Calculated properties

At the rev-vdW-DF2 level, PoAsBr (space group P3m1) shows a second-order elastic constant C33 of 49.50 GPa, a second-order elastic constant C44 of 22.21 GPa and a VRH Poisson's ratio of 0.275. According to r2SCAN, Co1 Ge2 (space group C2/m) has a compression modulus of 137 GPa. According to r2SCAN, Mg4 S1 Te5 Zn2 (space group P3m1) (fixed Mg4Sn2STe5 cell) has a D(E) averaged from about 0.4 eV below to about 0.4 eV above EF of 0.137 states/eV per atom. At the HSE06 level, Al2 As1 B1 P2 (space group I-4m2) shows a calculated electronic band gap of 1.47 eV.